Calculated properties

According to r²SCAN, Sr₃Lu₄O₉ (strontium lutetium oxide) [R32, #155] has a net moment of 0.0 μB/atom.
According to GW (G0W0@r2SCAN), Sr2Ag2ZrS5 [C2/m] (start: r²SCAN) has a calculated band gap of 1.4 eV.
At the Slack's formula on r2SCAN's elastic constants level, Y₃InS₆ (yttrium indium sulfide) [Pnnm, #58] shows a lattice thermal conductivity at 300 K by Slack's formula of 2.3 W/(m K).
At the HSE level, tin monoxide [Cmcm, #63] shows a calculated least direct gap of 1.99 eV. When SnO (P4/nmm) is measured, the smallest direct gap is 2.27 eV.